| compound | space group | case | functional | hole mass m_h along the lowest-mass direction with the HSE06 hybrid functional [m_e] | HSE06 hole effective mass along the heaviest direction [m_e] | assured hole DOS mass m_dh calculated with the HSE06 hybrid functional [m_e] | p-type Fermi surface complexity factor calculated with the HSE06 hybrid functional | assured hole Fermi surface complexity factor (HSE06) | smallest HSE06-calculated vertical energy distance from the hole band to the next band near the VB edge [eV] |
|---|---|---|---|---|---|---|---|---|---|
| Ag2MgSiTe4 | I-4 | carriers: holes | DFT-HSE06 | 0.48 | 0.71 | 0.61 | 1.0 | 1.0 | 0.04 |